Calculated properties

Compound & Symmetry & Functional & Result \\
\hline
Sn₂In₂Pt₃ & C2/m & r²SCAN & Sn 5s orbital occupancy per atom 1.4; centroid of the occupied Sn 5s PDOS (E_F = 0) -7.51 eV; Sn 5p orbital occupancy per atom 2.5; centroid of the occupied Sn 5p PDOS (E_F = 0) -3.67 eV \\
Zn₈Mg₃Ca & P3m1 & r²SCAN & Zn 3d orbital occupancy per atom 10; centroid of the occupied Zn 3d PDOS (E_F = 0) -7.76 eV \\